{"formula": "Ca1 Ga3 Rh2", "sg": "P6/mmm", "xc": "r2SCAN", "E_form [eV atom⁻¹]": -0.72}
{"formula": "ZnTcF6", "sg": "R-3", "xc": "r2SCAN", "E_form [eV atom⁻¹]": -2.52}